First-principles data

## A15 Nb3Ge (Pm-3n), (110) surface, ending in half a plane of Ge over Nb
r²SCAN results
work function Φ: 4.1 eV